Task: estimate the DFT (PBEsol) result for tetragonal RhSn2 (I4/mcm).
Answer: lowest optical-branch frequency at the BZ center (negative for an imaginary mode) 91.57 1/cm

Q: What does DFT (r2SCAN) give for trigonal Ga2Al4N5P (P3m1)?
A: The lowest optical-branch frequency at the BZ center (negative for an imaginary mode) is 74.46 1/cm.